The band of the Si-O stretch of OH bonded to Si (mixed with the bend of OH bonded to Si; motion of the slab's own bonds; the lower in wavenumber of 2 such; one mode per cell) at the reacting site after the step O-MoCl4* + N2H4 → O-MoCl3(NHNH2)* + HCl (earlier: MoCl5 binds at O-H and loses Cl as HCl) on hydroxylated α-cristobalite SiO2(101) (single silanols, 4.9 OH/nm²) (1.6 nm² per periodic cell) was studied in rev-vdW-DF2 (remark: such values missed their lab check in r2SCAN+rVV10; the product may have lower forms), where its harmonic wavenumber equals 905 cm-1.